{"compound": "ordered GaP0.5As0.5", "space_group": "No. 115", "system": "neutral As vacancy (V_As), cell size N_atoms = 32", "method": "r²SCAN", "remark": "doubtful", "net spin moment of the cell [μB]": 0.925}
{"compound": "La3SeO3", "space_group": "R-3", "system": "neutral Se vacancy, 28-atom cell", "method": "WC", "net spin moment of the cell [μB]": 0.015, "largest spin moment on one atom [μB]": 0.003}